{"formula": "C4H20Cl6Ir2O6", "sg": "P-1, #2", "xc": "r²SCAN+D3(BJ)", "remark": "doubtful", "hole conductivity effective mass (directional harmonic mean) [mₑ]": 7.844}
{"formula": "MgGeN2 (magnesium germanium nitride)", "sg": "R-3m, #166", "xc": "mTASK", "effective mass of electrons [mₑ]": 0.42}
{"formula": "VSnO4", "sg": "Pmn2_1, #31", "xc": "TM", "largest on-site spin moment [Bohr magnetons]": 1.057}
{"formula": "MoPt2Co", "sg": "Cmcm", "xc": "DFT (PBEsol)", "theoretical density [g/cm³]": 16.42, "average nearest-neighbour interatomic distance [Å]": 2.630, "lattice parameter a [Å]": 5.338, "unit-cell parameter b [Å]": 9.443, "unit cell dimension c [Å]": 4.375, "mean distance between the platinum site and the 12 closest atoms [Å]": 2.700}
{"formula": "BeHgSi2N4", "sg": "C222", "xc": "r2SCAN meta-GGA", "electronic density of states near the Fermi level (within about 0.2 eV) [states/eV per atom]": 0.173}
{"formula": "Pt4NiCd", "sg": "P4/mmm, #123", "xc": "DFT (PBEsol)", "formation enthalpy [eV per atom]": -0.12}
{"formula": "Y2FePt3Si4", "sg": "P-4m2", "xc": "r2SCAN meta-GGA", "theoretical bandgap [eV]": 0.00}
{"formula": "PbMg2ZnSe4", "sg": "Pm, #6", "xc": "HSE06 hybrid DFT", "theoretical bandgap [eV]": 1.69}
{"formula": "CdCu7O8", "sg": "P3m1, #156", "case": "(0001)-plane biaxial strain: -0.5%", "xc": "r2SCAN meta-GGA", "electronic density of states near the Fermi level (within about 0.4 eV) [states/eV per atom]": 1.022, "strain-induced change in total energy [meV per atom]": 0.289, "average in-plane stress (tensile positive) [GPa]": -0.704}
{"formula": "NiPdIn2", "sg": "Pmm2, #25", "case": "(001)-plane biaxial strain: -0.5%", "xc": "r²SCAN+rVV10", "electronic density of states near the Fermi level (within about 0.4 eV) [states/eV per atom]": 0.382, "strain-induced change in total energy [meV per atom]": 0.512, "average in-plane stress (tensile positive) [GPa]": -1.067}
{"formula": "MgAl2HfO6", "sg": "R3, #146", "xc": "LAK", "remark": "doubtful: it includes the strain energy of another functional's geometry", "formation enthalpy [eV per atom]": -3.39}
{"formula": "NiAg5", "sg": "Cmmm, #65", "xc": "EAM (force field)", "Voigt–Reuss–Hill shear modulus [GPa]": 36.91, "Young's modulus E in the Hill approximation [GPa]": 99.98, "Poisson's ratio νH in the Hill approximation": 0.354, "isotropic aggregate VP [km s⁻¹]": 4.011, "vt (polycrystal) [km s⁻¹]": 1.905, "θD from elastic constants [K]": 251.8}